Calculated properties

Calculations on the (11-20) surface of Cd2SeTe (P3m1) (9.1 Å film) with DFT-LDA yield an electron affinity of 4.05 eV.
Calculations on a nanosheet of 3R-WS2 (2 layers thick) with r2SCAN+rVV10 (remark: doubtful) yield an electron affinity of 3.91 eV.